[ωB97M-V/SMD//B3LYP-D4 with 12 explicit outer waters] the aqueous equilibrium [Au(C2O4)(H2O)]⁻ ⇌ [Au(C2O4)(OH)]²⁻ + H⁺, ligand, in any protonation state: oxalate (remark: this method missed its lab check; the method's mean absolute error on like measurements is 1.6 log units): pKa value at 25 °C = 8.0, ΔG°_rxn(25 °C) = 45.8 kJ/mol
[ωB97M-V/SMD//B3LYP-D4 with 12 explicit outer waters] Bi(C2H5O7P2)(H2O)4(aq) + H2O = Bi(C2H5O7P2)(OH)(H2O)4⁻ + H⁺, ligand, in any protonation state: 1-hydroxyethane-1,1-diphosphonate (remark: this method missed its lab check; the method's mean absolute error on like measurements is 1.6 log units): pKa value at 25 °C = 4.6, ΔG°_rxn(25 °C) = 26.1 kJ/mol
[ωB97M-V/SMD//B3LYP-D4 with no outer waters and a literature proton hydration energy] formation of [Au(C3H2O4)(OH)]²⁻(aq) and H⁺(aq) from [Au(C3H3O4)(OH)]⁻(aq), ligand, in any protonation state: malonate (remark: this method missed its lab check; the method's mean absolute error on like measurements is 4.1 log units): pKa value at 25 °C = 7.8, ΔG°_rxn(25 °C) = 44.4 kJ/mol
[ωB97M-V/C-PCM//B3LYP-D4 with no outer waters and a literature proton hydration energy] formation of [TaO(HPO4)(OH)3(H2O)]²⁻(aq) and H⁺(aq) from [Ta(HPO4)(OH)4(H2O)]⁻(aq), ligand, in any protonation state: phosphate (remark: the same calculation in ωB97M-V/SMD missed its lab check): pKa value at 25 °C = 7.2